First-principles data

We ran r²SCAN+rVV10 on C26H36CoN2O14 (No. 2) and found that its net magnetic moment is 0.04 μB per atom. When FeIn2SnO6 (No. 1) is calculated with r²SCAN+U, the net magnetic moment is 0.00 μB per atom. We ran r²SCAN+rVV10 on NaLi2PuCl8 (P-1) and found that its net magnetic moment is 0.25 μB per atom. When MnPd4 (I4/m) is calculated with r²SCAN, the net magnetic moment is 0.00 μB per atom. When CrFeNi2 (P4/mmm) is calculated with r²SCAN, the net magnetic moment is 0.00 μB per atom. When Yb2O2Se (No. 164) is calculated with r²SCAN, the net magnetic moment is 0.36 μB per atom. We ran r²SCAN on CeCoPH (No. 129) and found that its net magnetic moment is 0.03 μB per atom. We ran r²SCAN on Li8NpS6 (No. 148) and found that its net magnetic moment is 0.20 μB per atom. When Eu2CuO4 (I4/mmm) is calculated with r²SCAN, the net magnetic moment is 0.00 μB per atom. When Nb2VGe6 (C222) is calculated with r²SCAN, the net magnetic moment is 0.00 μB per atom. When Fe4Rh5Cu (No. 123) is calculated with r²SCAN, the net magnetic moment is 1.84 μB per atom. When BaGd2PtO5 (P4/mbm) is calculated with r²SCAN, the net magnetic moment is 0.00 μB per atom.